{"compound": "SrLaCo", "space_group": "Cmcm", "system": "(100) surface, 7.8 Å film", "method": "HSE06", "workfunction [eV]": 2.6}
{"compound": "Cd8O2Se5S", "space_group": "P1", "method": "PBEsol", "mixing energy relative to Cd4OS3 and Cd4OSe3 in the Pmn21 structure [meV atom⁻¹]": 0.588}
{"compound": "Na2MgSnSe4", "space_group": "I-4", "system": "(100) facet, 10.3 Å thick", "method": "LDA", "ionization potential (IP) [eV]": 5.9}
{"compound": "chalcopyrite AgGaTe2", "experiment": "band gap 1.32 eV (chalcopyrite, 300 K)", "method": "HSE12s", "calculated largest spacing between adjacent energy levels near the Fermi level [eV]": 1.289, "calculated HOMO-LUMO energy gap ΔEHL [eV]": 1.289}